Calculated properties

[PBEsol ΔSCF on r²SCAN+rVV10 geometries] amorphous HfO2 with 6.7 F per nm², C atom (in CHO2; bonded to H and 2 O) of reacted HCOOH (split into CHO2 (on Hf) and H (on O)), coverage 0.84 per nm² (remark: its lab check passed, but had no case like this; one small patch, and a learned potential made the glass; the surface is metastable, as it has a lower form; other products may be lower; less sure, as electrons probably drifted into a level that the hole pulls down): core-level C 1s binding energy (from the vacuum level of the adsorbate-free surface, calibrated to one measured line) = 293.91 eV
[RPBE ΔSCF on r²SCAN+rVV10 geometries] clean (111) surface of copper, C atom (bonded to N and 3 C; one of 2 alike) of intact adsorbed Mo(NtBu)2(NMe2)2, surface coverage 0.67 nm⁻² (remark: its lab check passed, but had no case like this): core-level C 1s binding energy (from the Fermi level, calibrated to one measured line) = 286.23 eV
[r²SCAN ΔSCF on r²SCAN+rVV10 geometries] dehydrated a-SiO2 (strained, exposed Si sites, 1.4 free OH nm⁻²), C atom (bonded to 2 H, O and C; one of 4 alike) of intact adsorbed Si(OEt)4, surface coverage 0.69 nm⁻² (remark: its lab check passed, but had no case like this; one small patch, and a learned potential made the glass; the surface is metastable, as it has a lower form; at best metastable, as a reacted form is lower): core-level C 1s binding energy (from the vacuum level of the adsorbate-free surface, calibrated to one measured line) = 292.39 eV
[RPBE ΔSCF on r²SCAN+rVV10 geometries] clean (110) surface of molybdenum, C atom (in C2H6FSi; bonded to 3 H and Si, and to Mo of the surface) of reacted SiMe3F (split into C2H6FSi (on Mo) and CH3 (on Mo)), surface coverage 0.89 nm⁻² (remark: its lab check passed, but had no case like this; other products may be lower): core-level C 1s binding energy (from the Fermi level, calibrated to one measured line) = 284.01 eV